Computed values

Within HSEsol, WTa₃Te₈ in P6̄m2 (at 8 GPa) is found to have a theoretical band gap of 0.00 eV.
Co3Pd8 in C2/m was studied in r²SCAN, where its density of states within about 0.4 eV of the Fermi level equals 0.893 states/eV per atom, its spin polarisation near the Fermi level equals -54.73 % and its largest spin moment on one atom equals 2.217 μB.
Ta₄Nb₃ in P6/mmm was studied in PET-MAD-S 1.6 (machine-learned potential), where its elastic constant C44 equals 40.28 GPa, its Poisson's ratio (Hill average) equals 0.336, its longitudinal speed of sound in a polycrystal equals 4.218 km/s, its transverse speed of sound in a polycrystal equals 2.098 km/s and its elastic Debye temperature equals 265.6 K.
Within GGA-PBEsol, NaHf₂Cl₆ in P3̄1m is found to have a volume of 23.9 Å³/atom.
Pt₂CoAl₂ in I4/mmm was studied in HSE, where its density of states within about 0.2 eV of the Fermi level equals 0.272 states/eV per atom, its spin polarisation near the Fermi level equals -8.12 % and its largest spin moment on one atom equals 2.454 μB.
AlGeTaO₆ in P4₂nm was studied in BLYP, where its theoretical smallest direct gap equals 2.107 eV.
ScCrO4 in I41/amd (spins ferromagnetic) was studied in GGA-PBEsol, where its net magnetic moment equals 0.16 μB/atom.
AsSb2S4 in R-3m was studied in r2SCAN+SOC (remark: doubtful: it includes the strain energy of another functional's geometry), where its formation energy equals -0.06 eV/atom.
Lu₆TeO₁₂ in R3̄ (keeping the Sc₆TeO₁₂ lattice) was studied in r²SCAN, where its mean electron effective mass equals 0.77 m_e.
Within rVV10, C₂H₈MgN₂O₄S₂ in P2₁/c (at 4 GPa) is found to have a theoretical smallest direct gap of 3.800 eV.
Within GGA-PBEsol, BaAlGeH in P3m1 (ε_[0001] = +1%, uniaxial) is found to have a mean transverse strain of -0.159 %.
AgSnGaF₆ in P3 ((0001) biaxial strain, ε_∥ = +1.5%, ε_⊥ = 0) was studied in HSE, where its theoretical smallest direct gap equals 5.270 eV.